DFT results

When Li on C's site in C (space group Fd-3m) (charge +1, spin 1, about C3v symmetry) is calculated with r2SCAN on HSE06 geometries (remark: such values missed their lab check; may be spin-contaminated; not corrected for spin contamination), the zero-field splitting D (spin-spin part only) is 5980 MHz and the size of the zero-field splitting E (spin-spin part only) is 0.00 MHz.